First-principles data

When As2O2S (P1) is calculated with hybrid DFT (HSE06), the theoretical direct band gap is 3.55 eV. We ran hybrid DFT (HSE06) on SnSb2Te4 (#166) and found that its theoretical direct band gap is 0.46 eV. We ran hybrid DFT (HSE06) on InSbS (#55) and found that its theoretical direct band gap is 1.41 eV. When Ba2ZrTeO6 (Fm-3m) is calculated with hybrid DFT (HSE06), the theoretical direct band gap is 3.13 eV and the theoretical band gap including spin-orbit coupling is 2.87 eV. When ordered CdSe0.5S0.5 (#122) is calculated with hybrid DFT (HSE06), the theoretical direct band gap is 1.75 eV and the theoretical band gap including spin-orbit coupling is 1.68 eV. We ran hybrid DFT (HSE06) on BaGe2PN5 (#33) and found that its theoretical direct band gap is 3.29 eV. When the thallium mercury zinc sulfide Tl2Hg2ZnS4 (#60) is calculated with hybrid DFT (HSE06), the theoretical direct band gap is 1.74 eV. We ran hybrid DFT (HSE06) on Tl2TeCl6 (Fm-3m) and found that its theoretical direct band gap is 3.36 eV. Measurements on MgWO4 (wolframite, P2/c) find a band gap of 4.06 eV (direct, optical absorption). When the magnesium tungsten oxide MgWO4 (#216) is calculated with r2SCAN+U, the theoretical direct band gap is 5.78 eV. Experimentally, ZnSiAs2 (I-42d) has a smallest direct gap of 2.13 eV (300 K, A transition, electroreflectance). We ran hybrid DFT (HSE06) on ZnSiAs2 (#115) and found that its theoretical direct band gap is 1.00 eV. When MnZrF6·5H2O (#5) is calculated with r2SCAN+U+rVV10, the theoretical direct band gap is 4.51 eV. When ordered Cd0.5Zn0.5Te (#160) is calculated with hybrid DFT (HSE06), the theoretical direct band gap is 1.60 eV, the density is 5.60 g/cm3 and the ΔE vs. competing phases is 20 meV atom⁻¹. We ran hybrid DFT (HSE06) on the yttrium bismuth zirconium oxide YBiZrO5 (#160) and found that its theoretical direct band gap is 4.55 eV. When the bismuth scandium sulfide Bi3ScS6 (#148) is calculated with hybrid DFT (HSE06), the theoretical direct band gap is 2.37 eV. When LiCu4B10C10N10I5 (#1) is calculated with hybrid DFT (HSE06), the theoretical direct band gap is 0.85 eV and the theoretical band gap including spin-orbit coupling is 0.85 eV. When the mercury rhenium oxide HgReO4 (#2) is calculated with hybrid DFT (HSE06), the theoretical direct band gap is 3.41 eV and the theoretical band gap including spin-orbit coupling is 3.29 eV. When ZnGa4Sb4Te (#1) is calculated with hybrid DFT (HSE06), the theoretical direct band gap is 1.03 eV. As measured, Li2WO4 (R-3) has an optical gap of 3.5 eV (indirect-transition Tauc fit, Kubelka-Munk Tauc plot). When the lithium tungsten oxide Li2WO4 (#13) is calculated with hybrid DFT (HSE06), the theoretical direct band gap is 4.96 eV and the theoretical band gap including spin-orbit coupling is 4.84 eV. When NaHoF4 (I41/a) is calculated with r2SCAN0 (remark: 4f levels left out), the theoretical direct band gap is 10.52 eV. When La2Zr3N6 (C2/m) is calculated with hybrid DFT (HSE06), the theoretical direct band gap is 1.73 eV, the density is 6.30 g/cm3 and the ΔE vs. competing phases is 76 meV atom⁻¹. When CrN (P63/mmc) is calculated with hybrid DFT (HSE06), the theoretical direct band gap is 2.46 eV. When the magnesium titanium ruthenium silicide MgTiRuSi (#216) is calculated with hybrid DFT (HSE06), the theoretical direct band gap is 1.59 eV. When the strontium indium arsenide Sr3InAs3 (#62) is calculated with hybrid DFT (HSE06), the theoretical direct band gap is 1.15 eV. We ran vdW-DF3-opt2 on Ga4Si2As2TeSe3 (#156) and found that its theoretical direct band gap is 0.59 eV.